DFT results

* Ti<sub>3</sub>MoSi<sub>4</sub>C<sub>8</sub> (#160), 1.5 GPa: DFT (PBEsol) DOS within ~0.4 eV of E<sub>F</sub> 0.233 states/eV per atom
* MnRh<sub>5</sub>Co<sub>2</sub> (#139): DFT (PBEsol) magnetization M 0.70 Bohr magnetons per atom